First-principles data

a-SiO2 (4.1 F/nm²), C atom (in C4H8O; bonded to H, O and C, and to O of the surface) of reacted butanal (inserted into a surface Si-O bond), surface coverage 0.69 nm⁻² by r2SCAN+rVV10 (remark: one small patch, and a learned potential made the glass; the surface is metastable, as it has a lower form; other products may be lower) → bond length C-H 1.10 Å, bond length C-O 1.41 Å, bond length C-C 1.51 Å, bond length C-O (to the surface) 1.41 Å, height above the adsorbate-free surface's top heavy atom -0.9 Å